Computed values

Formula, Space group, System, Functional, Remark, Result
monoclinic HfO2, P21/c, "W on Hf's site next to interstitial H, charge -1, spin 1, about C1 symmetry, nucleus: W with 1 H at 1.64 Å and 7 O at 2.01 to 2.67 Å, part of the defect and with the most spin", DD-PBE0 on HSE06 geometries, -, net spin within the atom's Voronoi cell 1.460 electrons
initially unpassivated rhodium (100) surface with fluorine adsorbed to an areal density of 3.5 atoms/nm², -, 1.15 nm² cell, RPBE//r2SCAN+rVV10, r2SCAN+rVV10 missed its lab check on level shifts, "E_vac − EF 5.56 eV; work-function difference, modified minus unmodified surface 0.64 eV"
clean GaAs (110), -, "reaction Zn(C2H5)2(g) → ZnC2H5* + C2H5* (dissociative adsorption; ZnC2H5 goes to the As atom and C2H5 to the Ga atom) at two bonded surface atoms (bare Ga and bare As), 1.35 nm² cell", r2SCAN+rVV10, not checked against measurements, "adsorption energy prior to reaction, negative for binding -1.00 eV; reaction energy ΔE, separated reactants → product -1.58 eV"
rhombohedral LaAlO₃, -, "complex of a nitrogen substitutional on oxygen and a magnesium substitutional on aluminum, in its lowest form at each charge", DD-r2SCAN, "rough, as the host's stress is far from linear; not checked against measurements", pressure coefficient of the (+4/+3) transition level relative to the valence band maximum -21 meV/GPa; rate of change with pressure of EC − ET for the (+4/+3) level 13 meV/GPa
the reactant complex of the gas-phase protolysis Ti(CH3O)2F2 + CH3OH → Ti(CH3O)3F + HF, -, singlet, r2SCAN-D4//ωB97X-D3(BJ), not checked against measurements, enthalpy relative to the separated reactants at 298 K -49.1 kJ mol⁻¹
BAs, No. 216, "under a constant hydrostatic tension of 2 GPa, in tension along [100], other stresses relaxed, stress and strain counted from the hydrostatic state", RPBE, -, true stress σ at a tensile strain of 1% 2.31 GPa; true stress σ at a tensile strain of 2.5% 5.75 GPa; true stress σ at a tensile strain of 5% 11.4 GPa; true stress σ at a tensile strain of 7.5% 16.7 GPa; true stress σ at a tensile strain of 10% 21.8 GPa; true stress σ at a tensile strain of 12.5% 26.4 GPa
clean β-Si₃N₄(0001) surface, -, "F atom (in CF2; bonded to C; one of 2 alike) of reacted CF4 (split into CF2 (on N) and 2 × F (on Si)), coverage 0.67 per nm²", r2SCAN ΔSCF on r2SCAN+rVV10 geometries, "not checked against measurements; the surface is metastable, as it has a lower form; other products may be lower", "F 1s core-level shift (CLS) from the line of F bound to C in gas-phase CF₄ -1.77 eV; ΔBE_initial(F 1s) vs. F bonded to C in CF₄(g) -0.01 eV; F 1s BE shift due to final-state effects, referenced to F bound to C in CF₄ vapor -1.76 eV"
Ni(CH2CHCH2)2 adsorbed on Ni/Si-terminated NiSi(111) precovered with 7.8 Ni per nm², -, 1.16 nm² cell, rev-vdW-DF2, this method missed its lab check on clean surfaces; an adsorbed state may be short-lived; it binds differently on the clean surface, "E_ads − E_ads(clean surface), positive if weaker -0.73 eV"
rocksalt MgO, -, "complex of a sodium substitutional on magnesium and a boron substitutional on magnesium, charge -1, spin 1/2, about Cs symmetry, nucleus: Na with 6 O at 2.17 to 2.23 Å and 1 B at 2.56 Å, part of the defect, 2.56 Å from the atom with the most spin", HSE06 hybrid DFT, the isotropic part lacks core polarization, smallest-magnitude principal value of the ²³Na hyperfine tensor 8.75 MHz; principal ²³Na hyperfine coupling constant (intermediate in magnitude) 9.04 MHz; principal ²³Na hyperfine coupling constant (largest in magnitude) 10.6 MHz
non-crystalline In–Ga–Zn oxide with [In]:[Ga]:[Zn] = 2:3:1, -, "Ga atom (bonded to 5 O; 3.54 Å from the defect) at an O vacancy holding one H (charge +1; as H on metal; the missing O was bonded to 1 In, 2 Ga and 1 Zn; nearest metals Ga at 2.0 Å, Zn at 2.1 Å, In at 2.3 Å, Ga at 2.4 Å and Ga at 3.4 Å)", HSE06 on r2SCAN geometries, such values missed their lab check; a learned potential made the glass; includes a lasting rearrangement of the glass, C_Q(⁷¹Ga) -7.4 MHz
non-crystalline In–Ga–Zn oxide with [In]:[Ga]:[Zn] = 4:1:1, -, "In atom (neighbours O at 2.12, 2.14, 2.18, 2.21 and 2.25 Å; nearest metal In at 3.27 Å; 4.9 Å from the defect) at an O vacancy (charge +1; the missing O was bonded to 2 In, 1 Ga and 1 Zn; nearest metals Zn at 1.9 Å, Ga at 2.0 Å, In at 2.5 Å, In at 2.7 Å and Ga at 3.2 Å)", LAK on r2SCAN geometries, a learned potential made the glass; the structure isn't a minimum in HSE06; this form is never the stable one in HSE06, site-projected s spin magnetisation (PAW sphere) 0.001 electrons; p-orbital spin population in the atom's PAW sphere 0.001 electrons; d component of the site-projected spin magnetisation (PAW sphere) 0.001 electrons
amorphous Ga-Zn mixed oxide with a molar Ga-to-Zn ratio of 5:1, -, "O atom (neighbours Ga at 1.79 Å (which has 3 O), Ga at 2.02 Å (5 O), Ga at 2.16 Å (5 O); 3.0 Å from the defect) at an O vacancy (charge +1; the missing O was bonded to 3 Ga; nearest metals Ga at 1.5 Å, Ga at 1.7 Å, Ga at 3.0 Å, Ga at 3.2 Å and Ga at 3.6 Å)", HSE06 on r2SCAN geometries, a learned potential made the glass; this form is never the stable one in HSE06, site-projected s spin magnetisation (PAW sphere) 0.003 electrons; p-orbital spin population in the atom's PAW sphere 0.068 electrons